PBE0-D3(BJ)//ωB97X-D3(BJ) predicts that the gas-phase abstraction Rh(MeCp)(chd) + Cl → Rh(cyclo[CH2CHCHCHCHCH])(MeCp) + HCl (chd: 1,3-cyclohexadiene) (remark: the same calculation in ωB97M-V missed its lab check on transition metals' reaction enthalpies) has an enthalpy of reaction at 298 K of -87.3 kJ/mol.
PW6B95-D3(BJ)//ωB97X-D3(BJ) predicts that the gas-phase oxidative addition MoHCp(CO)2 + N2H4 → MoH(NH2)2Cp(CO)2 (remark: the same calculation in ωB97M-V missed its lab check on transition metals' reaction enthalpies) has an enthalpy of reaction at 298 K of -140.2 kJ/mol.
CCSD(T)//ωB97X-D3(BJ) predicts that the homogeneous gas reaction NbI5 + SiCl3 → NbI4 + SiCl3I (abstraction route) (remark: the same calculation in ωB97M-V missed its lab check on transition metals' reaction enthalpies) has an enthalpy of reaction at 298 K of -174.7 kJ/mol.
r2SCAN+rVV10//PBE0-D3(BJ) predicts that the gas-phase reaction CH3C(CH3)NCHCH2 → CH3C(CH2)NCHCH2 + H (remark: not checked against measurements) has a reaction enthalpy at 298 K of 330.9 kJ/mol.